Calculations on CrNb3(PO4)6 (R3) with r²SCAN+U yield an electron DOS mass m_de of 8.1 m₀, an effective DOS N_c (T = 300 K) of 5.8e+20 cm⁻³, a separation between the lowest conduction band and the next one of the same spin of 0.00 eV, an energy of the opposite-spin conduction band minimum above the CBM of 0.01 eV, an effective hole mass for density of states calculations of 23 m₀ and a N_v at 300 K of 2.7e+21 cm⁻³.

Calculations on monoclinic C7H3N2O6Rb (C2/c) with r²SCAN+rVV10 yield an electron DOS mass m_de of 3.4 m₀, an effective DOS N_c (T = 300 K) of 1.6e+20 cm⁻³, an energy separation to the next conduction band of 0.21 eV, an effective mass of a hole (m*_h) of 42 m₀, an effective hole mass for density of states calculations of 23 m₀ and a N_v at 300 K of 2.7e+21 cm⁻³.

Calculations on cubic Cs6OTe2 (Fm-3m) with r²SCAN+rVV10 yield an electron DOS mass m_de of 0.39 m₀, an effective DOS N_c (T = 300 K) of 6.2e+18 cm⁻³, an energy separation to the next conduction band of 0.50 eV, an effective mass of a hole (m*_h) of 1.1 m₀, an effective hole mass for density of states calculations of 2.0 m₀ and a N_v at 300 K of 7.3e+19 cm⁻³.

With r2SCAN meta-GGA, we obtain for monoclinic YO2H an electron DOS mass m_de of 0.51 m₀, an effective DOS N_c (T = 300 K) of 9.2e+18 cm⁻³, an energy separation to the next conduction band of 0.38 eV, an effective mass of a hole (m*_h) of 1.7 m₀, an effective hole mass for density of states calculations of 2.4 m₀ and a N_v at 300 K of 9.6e+19 cm⁻³.

With r²SCAN+rVV10, we obtain for tetragonal PrRbSe4 (P4/nbm) an electron DOS mass m_de of 1.9 m₀, an effective DOS N_c (T = 300 K) of 6.7e+19 cm⁻³, an energy separation to the next conduction band of 0.33 eV, an effective mass of a hole (m*_h) of 0.47 m₀, an effective hole mass for density of states calculations of 1.0 m₀ and a N_v at 300 K of 2.7e+19 cm⁻³.

Calculations on C14H12CaN2O10 (P-1) with r²SCAN+rVV10 yield an electron DOS mass m_de of 9.7 m₀, an effective DOS N_c (T = 300 K) of 7.6e+20 cm⁻³, an energy separation to the next conduction band of 0.03 eV, an effective mass of a hole (m*_h) of 19 m₀, an effective hole mass for density of states calculations of 9.3 m₀ and a N_v at 300 K of 7.1e+20 cm⁻³.

With r²SCAN+U, we obtain for rhombohedral NiTi3V2P6O24 (R3) an electron DOS mass m_de of 5.0 m₀, an effective DOS N_c (T = 300 K) of 2.8e+20 cm⁻³, a separation between the lowest conduction band and the next one of the same spin of 0.11 eV, an energy of the opposite-spin conduction band minimum above the CBM of 0.13 eV, an effective hole mass for density of states calculations of 22 m₀ and a N_v at 300 K of 2.6e+21 cm⁻³.

With r²SCAN+rVV10, we obtain for monoclinic PaCs3Cl7 (Cm) an electron DOS mass m_de of 14 m₀, an effective DOS N_c (T = 300 K) of 1.4e+21 cm⁻³, a separation between the lowest conduction band and the next one of the same spin of 0.00 eV, an energy of the opposite-spin conduction band minimum above the CBM of 0.46 eV, an effective hole mass for density of states calculations of 19 m₀ and a N_v at 300 K of 2.1e+21 cm⁻³.

Calculations on monoclinic Tl3K2RbI6 (C2/m) with r²SCAN+rVV10 yield an electron DOS mass m_de of 0.49 m₀, an effective DOS N_c (T = 300 K) of 8.6e+18 cm⁻³, an energy separation to the next conduction band of 0.30 eV, an effective mass of a hole (m*_h) of 1.9 m₀, an effective hole mass for density of states calculations of 1.9 m₀ and a N_v at 300 K of 6.6e+19 cm⁻³.

Calculations on orthorhombic CuInO5P (Pnma) with r2SCAN meta-GGA yield an electron DOS mass m_de of 9.0 m₀, an effective DOS N_c (T = 300 K) of 6.8e+20 cm⁻³, a separation between the lowest conduction band and the next one of the same spin of 0.00 eV, an effective mass of a hole (m*_h) of 5.7 m₀, an effective hole mass for density of states calculations of 4.9 m₀ and a N_v at 300 K of 2.7e+20 cm⁻³.

With r2SCAN meta-GGA, we obtain for CsFeAlH6 (P312) an electron DOS mass m_de of 2.4 m₀, an effective DOS N_c (T = 300 K) of 9.3e+19 cm⁻³, an energy separation to the next conduction band of 1.18 eV, an effective mass of a hole (m*_h) of 10 m₀, an effective hole mass for density of states calculations of 12 m₀ and a N_v at 300 K of 1.1e+21 cm⁻³.

Calculations on monoclinic K6IBr3Cl2 (C2/m) with r²SCAN+rVV10 yield an electron DOS mass m_de of 0.39 m₀, an effective DOS N_c (T = 300 K) of 6.2e+18 cm⁻³, an energy separation to the next conduction band of 1.79 eV, an effective mass of a hole (m*_h) of 3.5 m₀, an effective hole mass for density of states calculations of 3.3 m₀ and a N_v at 300 K of 1.5e+20 cm⁻³.